Task: estimate the vdW-DF-cx result for the lithium samarium silicide LiSmSi in P6̄2m, hexagonal (remark: 4f moments left out).
Answer: net magnetic moment 0.0 μB/atom

Q: What does BEEF-vdW, on RPBE's structures give for the (0001) facet of titanium phosphide Ti₂P₃ in P6₃/mmc, hexagonal (slab: large)?
A: The adsorption energy of CO by BEEF-vdW is -0.29 eV.

Task: estimate the r²SCAN+U result for NiU2O6 in P321.
Answer: calculated band gap 1.5 eV

Task: estimate the r²SCAN+U result for the potassium barium copper oxide K₄BaCu₆O₁₂ in Cmmm, orthorhombic.
Answer: mean surface energy of the equilibrium shape 0.37 J/m², share of the equilibrium shape on its main form of face 68 %, flatness of the equilibrium shape 1.68, elongation of the equilibrium shape 2.59, sphericity of the equilibrium shape 0.74 and formation energy of a 5 nm particle -1.144 eV per atom

Task: estimate the DFT-r2SCAN result for a 2H-NbTe₂(0001) slab in P6₃/mmc, hexagonal (slab: large).
Answer: adsorption energy of O by r2SCAN 0.44 eV, adsorption energy of OOH by r2SCAN 4.61 eV and adsorption energy of O less that of OOH by r2SCAN -4.16 eV

Task: estimate the DFT-HSE06 result for AlAsMgTe in Pna2₁, orthorhombic.
Answer: net magnetic moment 0.0 μB/atom

Q: What does DFT-HSE06 give for the silver mercury gallium selenide AgHg₂GaSe₄ in I4̄, tetragonal?
A: The volume is 27 Å³/atom.

Task: estimate the DFT-r2SCAN result for the (001) facet of scandium hafnium nitride ScHfN₂ in I4₁/amd, tetragonal.
Answer: work function 2.0 eV

Task: estimate the DFT-r2SCAN result for intermetallic Sr₅In₂Al₃Sn in P6̄m2, hexagonal.
Answer: density 4.37 g/cm³, energy above competing phases 17 meV/atom, cohesive energy 3.02 eV/atom and states at Fermi level 0.38 per eV per atom

Q: What does r²SCAN+rVV10 give for CsHg2Cl2 in P4/mmm?
A: The density is 5.75 g/cm³, the energy above competing phases is 190 meV/atom, the cohesive energy is 2.02 eV/atom and the states at Fermi level is 0.19 per eV per atom.

Task: estimate the r²SCAN+U result for As₂BaNiO₇ in P2₁/c, monoclinic.
Answer: formation energy -1.9 eV/atom

Q: What does r²SCAN+rVV10 give for the (103) surface of LaCuSb2 in P4/nmm?
A: The work function is 4.0 eV.